Calculated properties

SevenNet-l3i5 (machine-learned potential) gives Al2PNbO8 (Cmmm) an incompressibility of 205 GPa.

LDA predicts that ScV3O4Cl4 (Fmm2) has an electronic DOS in a window of about ±0.4 eV centered on the Fermi energy of 0.622 states/eV per atom, a spin polarisation near the Fermi level of 99.98 % and a maximum site-projected spin moment of 2.117 μB.

r²SCAN predicts that discandium carbide (I41/amd) (on the lattice of Sc2O) has an electronic DOS in a window of about ±0.2 eV centered on the Fermi energy of 0.553 states/eV per atom, a ħω_p (directional average) of 1.903 eV, a bare in-plane plasma frequency ωp,ab of 1.722 eV, a ħω_p,c of 2.220 eV, a bulk resistivity × MFP, directional mean of 30.79 10⁻¹⁶ Ω m² and a resistivity–mean free path product in the basal plane of 30.70 10⁻¹⁶ Ω m².

PET-MAD-S 1.6 (machine-learned potential) predicts that Li3Sc3Ag3Al2Ga (Imm2) (-0.5% biaxial strain in the (001) plane) has an energy difference ΔE with respect to the unstrained lattice of 0.208 meV atom⁻¹ and an average in-plane stress (σxx + σyy)/2 (tensile > 0) of -0.402 GPa.